DFT results

formula, system, theory, remark, "ΔE_seg(Dy) relative to the middle of the film, < 0 if favorable [eV per Dy]"
T-phase (P42/nmc) ZrO₂ (101) film with 6 layers of metal ions and vacuum on both sides, "indexing cell: 3.6 × 3.6 × 5.2 Å, surfaces: bare, defects per 45 Å² cell: 2 Dy_Zr and 1 V_O, dopant position: outermost cation layer", r²SCAN+rVV10, this method missed its lab check; the doped film is only metastable with the dopants in the middle, -0.511